{"formula": "beta-diniobium nitride", "case": "(11-20)-oriented surface, 5.2-Å-thick slab", "xc": "PET-MAD-S 1.6 (machine-learned potential)", "surface energy [J/m²]": 2.93}
{"formula": "Os2 Si2 Th1", "sg": "I4/mmm", "case": "(1 0 0)-oriented surface, 6.3-Å-thick slab", "xc": "GGA-PBEsol", "density of states within about 0.2 eV of the Fermi level [states/eV per atom]": 0.910}